Computed values

HfTa$_3$Ga$_2$N$_2$ in #156 by SevenNet-0 (machine-learned potential) (remark: doubtful: it relaxed to a cell whose proportions differ from the given one's by over 8%) → E$_{form}$ -0.79 eV per atom
ordered In$_{0.5}$Al$_{2.5}$N$_2$Sb in #146 by PBEsol → average DOS within approximately ±0.4 eV of the Fermi level 0.091 states/eV per atom, G$_{VRH}$ 29.27 GPa, Hill-averaged Young's modulus 78.72 GPa, C11 153.8 GPa, C12 66.83 GPa, C13 48.99 GPa
Al$_4$Se$_3$SCl$_4$ in #156 by r²SCAN+D3(BJ) → V/N 25.2 Å^3/atom
FrCsAgGaF6 in F-43m by HSE06+BSE → lowest direct exciton binding energy 2.130 eV, n$_{BSE}$(589 nm) 1.627